Compound, System, Theory, Remark, NQCC C_Q for Ga-71 [MHz]
amorphous InGaZnO4 of low density (4.75 g/cm³), "Ga atom (bonded to 5 O; 3.88 Å from the defect) at interstitial H (charge -1; as H on metal; nearest metals Ga at 1.5 Å, In at 3.0 Å, Ga at 3.2 Å, Ga at 3.4 Å and Ga at 3.5 Å)", HSE06 on r2SCAN geometries, such values missed their lab check; a learned potential made the glass; usually not the lowest form at this charge, -19.3